We ran r2SCAN on CuSn4S8 in F-43m and found that its formation energy is -0.46 eV/atom.
We ran r²SCAN+rVV10 on cubic Ba12Ga3O4 in Im-3, #204 and found that its density is 5.03 g/cm³, its energy above competing phases is 23 meV/atom, its cohesive energy is 3.83 eV/atom and its states at Fermi level is 0.44 per eV per atom.
We ran Boltzmann equation in r²SCAN+rVV10 on Zn4Se3S in R3m and found that its share of the lattice thermal conductivity that is tunnelling between modes at 300 K by the Boltzmann equation in r2SCAN is 2.00 %, its ratio of the best direction's lattice thermal conductivity to the worst's at 300 K by the Boltzmann equation in r2SCAN is 1.11, its lattice thermal conductivity in its worst direction at 300 K by the Boltzmann equation in r2SCAN is 15.27 W/(m K), its mean width of the phonons, as a share of their frequency, at 300 K by the Boltzmann equation in r2SCAN is 1.40 % and its mean lattice thermal conductivity in r2SCAN with dispersion forces at 300 K is 16.4 W/(m K).
We ran r2SCAN on full-Heusler Pd2HfSn and found that its density is 12.03 g/cm³, its energy above competing phases is 58 meV/atom, its cohesive energy is 5.17 eV/atom and its states at Fermi level is 0.37 per eV per atom.
We ran r2SCAN on rhombohedral KOsF6(11-20) surface in R-3, #148 and found that its surface energy is 0.12 J/m2.
We ran r²SCAN, with independent particles on TiNiSi-type MnNiGe and found that its film's extinction coefficient k at 193 nm is 1.92, its film's refractive index n at 193 nm is 1.75 and its thickness for an optical density of 3 at 193 nm is 56 nm.
When orthorhombic Na3PO4 in Pmn21, #31 is calculated with r²SCAN+rVV10, the largest acousto-optic figure of merit for longitudinal sound is 0.33 10⁻¹⁵ s³/kg, the largest Brillouin figure n⁷p²/ρv is 17.0 10⁻⁹ m² s/kg, the change of the mean refractive index with pressure is 2.61 10⁻³ per GPa and the largest stress-optic coefficient is 1.96 per TPa.
When tetragonal Ba2GdCu3O6 in P4/mmm, #123 is calculated with r²SCAN+U, the highest vibration at Γ, without the longitudinal shift is 631 cm⁻¹.
We ran HSE06 on LiPN2 in I-42d and found that its formation energy is -0.89 eV/atom.
We ran Boltzmann equation in the hybrid HSE06 on MgZrN2 in I41/amd and found that its share of the lattice thermal conductivity that is tunnelling between modes at 300 K by the Boltzmann equation in HSE06 is 3.59 %, its ratio of the best direction's lattice thermal conductivity to the worst's at 300 K by the Boltzmann equation in HSE06 is 1.23, its lattice thermal conductivity in its worst direction at 300 K by the Boltzmann equation in HSE06 is 11.03 W/(m K), its mean width of the phonons, as a share of their frequency, at 300 K by the Boltzmann equation in HSE06 is 1.72 % and its mean lattice thermal conductivity in HSE06 at 300 K is 12.7 W/(m K).
We ran r²SCAN+rVV10 on Na2Ga2GeS6 in Fdd2 and found that its bulk modulus is 31 GPa.
We ran r2SCAN on monoclinic Sr2Ti3O8 in C2/m, #12 and found that its volume is 11.8 Å³/atom.
We ran Boltzmann equation in the hybrid HSE06 on monoclinic BeGeAsP in Cc, #9 and found that its share of the lattice thermal conductivity that is tunnelling between modes at 300 K by the Boltzmann equation in HSE06 is 0.09 %, its ratio of the best direction's lattice thermal conductivity to the worst's at 300 K by the Boltzmann equation in HSE06 is 1.10, its lattice thermal conductivity in its worst direction at 300 K by the Boltzmann equation in HSE06 is 50.37 W/(m K), its mean width of the phonons, as a share of their frequency, at 300 K by the Boltzmann equation in HSE06 is 0.27 % and its mean lattice thermal conductivity in HSE06 at 300 K is 52.3 W/(m K).
We ran r²SCAN+U, for one domain at 0 K on Zn3MnFe8O16 in R3m and found that its size of the longitudinal piezoelectric coefficient d along c is 0.4 pC/N.
We ran r2SCAN on tetragonal AgZn2AlS4 in I-42m, #121 and found that its lattice thermal conductivity in its best direction at 300 K by the Boltzmann equation in r2SCAN is 4.65 W/(m K) and its rise in the lattice thermal conductivity in r2SCAN at 300 K with one isotope of each element is 1.82 %.
We ran r²SCAN+rVV10 on orthorhombic Cu3PS4 in Pmn21, #31 and found that its density is 4.29 g/cm³, its energy above competing phases is -70 meV/atom and its cohesive energy is 3.91 eV/atom.